DFT results

DFT (r2SCAN) gives orthorhombic Pr2Ni7P4 [Pmn21, orthorhombic] an average Pr Bader charge of 1.58 e, an average Ni Bader charge of -0.02 e and an average P Bader charge of -0.76 e.
r2SCAN+rVV10 predicts that orthorhombic FrFeTe2 [Immm, orthorhombic] has an average Fr Bader charge of 0.79 e, an average Fe Bader charge of 0.71 e and an average Te Bader charge of -0.75 e.